First-principles data

Compound & Symmetry & Case & Method & Remark & Result \\
\hline
GeNi3 & I4/mmm, no. 139 & - & DFT-LDA & - & average DOS within approximately ±0.2 eV of the Fermi level 0.675 states/eV per atom; avg. Fermi velocity v_F 3.595 10⁵ m/s \\
IrRu5Ti6 (001) surface & Immm, no. 71 & 19.4 Å film & optB88-vdW & - & average DOS within approximately ±0.2 eV of the Fermi level 0.507 states/eV per atom \\
MnP-type zirconium monotelluride (110) surface & - & 6.7 Å film & r2SCAN meta-GGA & doubtful: the cells may differ in a second way, such as a distortion that only some of them made, so their differences needn't come from the stated change & average DOS within approximately ±0.2 eV of the Fermi level 0.612 states/eV per atom \\
YPdAuIn & F-43m & (110) surface, 7.2 Å film & HSE06 hybrid DFT & - & average DOS within approximately ±0.2 eV of the Fermi level 0.370 states/eV per atom \\
Ta3Mo & Pmma & (100) surface, 6.9 Å film & r2SCAN meta-GGA & - & average DOS within approximately ±0.2 eV of the Fermi level 1.098 states/eV per atom \\
Nb5S4 (101) surface & I4/m, no. 87 & 9.3 Å film & HSE06 hybrid DFT & - & average DOS within approximately ±0.2 eV of the Fermi level 0.402 states/eV per atom \\
CoPd & - & (10-10) slab, about 9 Å thick ({211} on the underlying cubic axes), with Cu for the outermost Pd & r2SCAN meta-GGA & - & average DOS within approximately ±0.2 eV of the Fermi level 0.945 states/eV per atom; spin polarisation of the electronic states near the Fermi level -60.40 %; largest on-site spin moment 2.087 μB \\
BaCu2Rh & - & (11-20) slab, about 8 Å thick (on the ordered crystal's own axes) & DFT-LDA & - & average DOS within approximately ±0.2 eV of the Fermi level 0.521 states/eV per atom \\
Al2BaGe2 & I4/mmm, no. 139 & - & DFT-LDA & - & average DOS within approximately ±0.2 eV of the Fermi level 0.220 states/eV per atom \\
BiLu2O2 & - & (101) slab, about 7 Å thick (on the ordered crystal's own axes) & HSE12+SOC & - & average DOS within approximately ±0.2 eV of the Fermi level 0.188 states/eV per atom \\
NbTi2 & I4/mmm, no. 139 & - & r2SCAN+SOC & - & average DOS within approximately ±0.2 eV of the Fermi level 1.681 states/eV per atom; avg. Fermi velocity v_F 2.772 10⁵ m/s \\
CoMnS3 (010) surface & P21/m, no. 11 & 6.5 Å film & DFT (PBEsol) & doubtful & average DOS within approximately ±0.2 eV of the Fermi level 0.711 states/eV per atom; spin polarisation of the electronic states near the Fermi level -1.65 %; largest on-site spin moment 1.768 μB \\